Formula & Symmetry & System & experiment & Method & Remark & Result \\
\hline
Cl adatom on freestanding monolayer 1T-SnS2 & - & - & - & hybrid DFT (HSE06) & one charge is never the lowest in HSE06 (negative U); such values missed their lab check & transition level ε(+/0) measured from the VBM 1.75 eV; transition level ε(+/0) measured down from the CBM 0.77 eV; (+1/0) charge transition level relative to the vacuum level -5.69 eV; transition level ε(0/-) measured from the VBM 1.55 eV; transition level ε(0/-) measured down from the CBM 0.97 eV; (0/-1) charge transition level relative to the vacuum level -5.89 eV \\
Si & - & tin–nitrogen complex (Sn_Si–N_Si), in its lowest form at each charge & - & DD-r2SCAN & - & transition level ε(0/-) measured from the VBM 0.92 eV; pressure derivative of the (0/-1) level position above the valence-band maximum -9 meV/GPa; pressure derivative of the (0/-1) level depth below the conduction-band minimum -8 meV/GPa \\
InGaZnO4 & P2/m & N on O's site, with its cations ordered, on the O site with 2 Ga + 2 Zn neighbours at a mean 1.99 Å, net spin 1 μB at charge +2 and 2 μB at charge +1, in a metastable form at charge +1 & - & DFT (r2SCAN) & one charge is never the lowest (negative U); a lower electronic state was found; one charge would lose its carrier to a band; this method missed its lab check & transition level ε(2+/+) measured from the VBM 2.06 eV; transition level ε(2+/+) measured down from the CBM -0.27 eV \\
alpha-Al2O3 & R-3c & oxygen self-interstitial (O_i), in its lowest form at each charge & - & hybrid DFT (HSE06) & not checked against measurements & transition level ε(0/2-) measured from the VBM 4.27 eV; pressure derivative of the (0/-2) level position above the valence-band maximum 12 meV/GPa; pressure derivative of the (0/-2) level depth below the conduction-band minimum 39 meV/GPa \\
monoclinic HfO2 & P21/c & chromium-for-hafnium substitution (Cr_Hf), net spin 2 μB at charge +2 and 1 μB at charge +1 & - & DD-r2SCAN & the same atoms are lower as another defect; the host itself traps this carrier about as well & transition level ε(2+/+) measured from the VBM 0.82 eV; transition level ε(2+/+) measured down from the CBM 5.76 eV \\
HfZrO4 & P-1 & interstitial As, an ordered alloy & - & r2SCAN with HSE06 band edges & a lower state may be missing; an unsure finite-size correction; the host's gap may be too narrow & transition level ε(5+/3+) measured from the VBM 1.18 eV; transition level ε(5+/3+) measured down from the CBM 4.20 eV \\
4H-SiC & - & aluminum-for-silicon substitution (Al_Si), in its lowest form at each charge & SiC (4H, P63mc): defect level above the valence band = 0.23 eV (for Al, acceptor) & DFT (r2SCAN) & not checked against measurements & transition level ε(0/-) measured from the VBM 0.17 eV; pressure derivative of the (0/-1) level position above the valence-band maximum 1 meV/GPa; pressure derivative of the (0/-1) level depth below the conduction-band minimum 2 meV/GPa \\
interstitial N inside the layer in free-standing monolayer ZrNCl (β) & - & - & - & r2SCAN+rVV10 with spin–orbit coupling & such values missed their lab check & transition level ε(2+/+) measured from the VBM -0.43 eV; transition level ε(2+/+) measured down from the CBM 2.63 eV; (+2/+1) charge transition level relative to the vacuum level -7.38 eV; transition level ε(+/-) measured from the VBM 0.96 eV; transition level ε(+/-) measured down from the CBM 1.23 eV; (+1/-1) charge transition level relative to the vacuum level -5.98 eV \\
Mo on Te's site in free-standing monolayer 2H-MoTe2 & - & - & - & rev-vdW-DF2 & such values missed their lab check & transition level ε(2+/+) measured from the VBM -0.43 eV; transition level ε(2+/+) measured down from the CBM 1.54 eV; (+2/+1) charge transition level relative to the vacuum level -5.51 eV; transition level ε(+/0) measured from the VBM 0.05 eV; transition level ε(+/0) measured down from the CBM 1.06 eV; (+1/0) charge transition level relative to the vacuum level -5.03 eV \\
alpha-quartz SiO2 & - & copper–nitrogen complex (Cu_i–N_O), in its lowest form at each charge & - & DFT (r2SCAN) & not checked against measurements & transition level ε(+/0) measured from the VBM 2.16 eV; pressure derivative of the (+1/0) level position above the valence-band maximum 18 meV/GPa; pressure derivative of the (+1/0) level depth below the conduction-band minimum 75 meV/GPa \\
sinoite (Si2ON2) & - & hydrogen-for-nitrogen substitution (H_N) & - & r2SCAN with HSE06 band edges & the host's gap may be too narrow; the carriers probably lie mostly on the host's atoms & transition level ε(2+/0) measured from the VBM 2.00 eV; transition level ε(2+/0) measured down from the CBM 4.61 eV; transition level ε(0/2-) measured from the VBM 5.01 eV; transition level ε(0/2-) measured down from the CBM 1.60 eV \\
monoclinic ZrO2 & P21/c & hydrogen–hydrogen complex (H_i–H_i), in its lowest form at each charge & - & hybrid DFT (HSE06) & the pair may not be bound; not checked against measurements & transition level ε(2+/0) measured from the VBM 3.53 eV; pressure derivative of the (+2/0) level position above the valence-band maximum 2 meV/GPa; pressure derivative of the (+2/0) level depth below the conduction-band minimum -6 meV/GPa \\
hexagonal La2O3 & - & manganese-for-lanthanum substitution (Mn_La), net spin 3 μB at charge +1 and 4 μB at charge 0, in a metastable form at charge 0 & - & DD-r2SCAN & one charge is never the lowest (negative U) & transition level ε(+/0) measured from the VBM 1.99 eV; transition level ε(+/0) measured down from the CBM 4.04 eV \\
interstitial Sn in amorphous AlN & - & mean over cells' lowest sites & - & PBEsol on r2SCAN geometries & not checked against measurements; a learned potential made the glass & transition level ε(2+/+) measured from the VBM 0.91 eV; transition level ε(+/0) measured from the VBM 1.15 eV \\
GaN & - & silver-for-gallium substitution (Ag_Ga), net spin 3 μB at charge +1 and 2 μB at charge 0 & - & DFT (r2SCAN) & this method missed its lab check & transition level ε(+/0) measured from the VBM 0.29 eV; transition level ε(+/0) measured down from the CBM 2.08 eV \\
MgO & - & cobalt-for-magnesium substitution (Co_Mg), in its lowest form at each charge & - & hybrid DFT (HSE06) & not checked against measurements & transition level ε(0/-) measured from the VBM 5.07 eV; pressure derivative of the (0/-1) level position above the valence-band maximum 18 meV/GPa; pressure derivative of the (0/-1) level depth below the conduction-band minimum 47 meV/GPa \\